* surface of amorphous HfO2, initially bare, where 10.0 O per nm² are each replaced by 2 F, recoil ejection of HfF from the surface, kick along the outward normal to the group HfF as a whole with ligands that it shared with its neighbours, which has 3 Hf-O, 2 Hf-F and 1 F-Hf bonds to the surface and whose Hf lies 3.39 Å below the highest atom, 1.19 nm² cell at 0 K, one trajectory after a recoil of 18.36 eV, the departing fragment being the kicked atoms with any ligands that hung on them, less any that have broken away: r²SCAN molecular dynamics (remark: may be off, as the trajectory didn't conserve energy well; a learned potential made the glass) kinetic energy of the departing fragment along the surface normal at t = 13.82 fs 16.14 eV, kinetic energy of the departing fragment along the surface normal at t = 25.42 fs 12.93 eV, kinetic energy of the departing fragment along the surface normal at t = 41.31 fs 9.14 eV, kinetic energy of the departing fragment along the surface normal at t = 60.59 fs 6.52 eV, kinetic energy of the departing fragment along the surface normal at t = 80.94 fs 5.97 eV, kinetic energy of the departing fragment along the surface normal at t = 102.47 fs 4.18 eV
* fluorinated anatase TiO2(001), with 4.7 terminal F per nm², recoil ejection of Ti from the surface, kick along the outward normal to the Ti atom, which has 5 Ti-O bonds to the surface and lies 1.67 Å below the highest atom, 1.28 nm² cell at 0 K, one trajectory after a recoil of 15.93 eV, the departing fragment being the kicked atoms with any ligands that hung on them, less any that have broken away: r²SCAN molecular dynamics kinetic energy of the departing fragment along the surface normal at t = 88.8 fs 1.51 eV, kinetic energy of the departing fragment along the surface normal at t = 121.8 fs 1.08 eV, kinetic energy of the departing fragment along the surface normal at t = 151.75 fs 0.88 eV